Calculated properties

As1 Br5 Mn4 (Cm, no. 8) was studied in r2SCAN+U+rVV10, where its largest atomic magnetic moment equals 4.38 μB, its saturation magnetisation μ_0M_s equals 0.00 T and its energy change from FM to the most stable non-FM ordering equals -44 meV per magnetic atom.
In the lab, Mn2 O7 Sr3 (I4/mmm) shows a Néel temperature of 160 K (n=2 Ruddlesden-Popper, neutron powder diffraction). Within r2SCAN linear response, Monte Carlo, Mn2 O7 Sr3 (I4/mmm, no. 139) is found to have a T_N (linear response) of 124 K.